compound	system	method	remark	Hf 4f7/2 CLS relative to the substrate component [eV]	ΔBE_initial(Hf 4f7/2) vs. substrate peak [eV]	ΔBE_final(Hf 4f7/2) vs. substrate peak [eV]
a-HfO<sub>2</sub> with OH coverage of 6.7 nm⁻²	surface Hf atom (bonded to 6 O, and to O of the adsorbate; 3.0 Å below the adsorbate-free surface's top heavy atom) beside the adsorbed product of the step O-Hf(C5H5)(NMe2)2* + H2O → O-Hf(C5H5)(NMe2)(OH)* + HNMe2 (earlier: HfCp(NMe2)3 binds at O-H and loses NMe2 as HNMe2), θ = 0.84 nm⁻²	r2SCAN ΔSCF on r2SCAN+rVV10 geometries	its lab check passed, but had no case like this; one small patch, and a learned potential made the glass; the product may have lower forms; less sure for a transition metal in a compound	0.49	0.43	0.06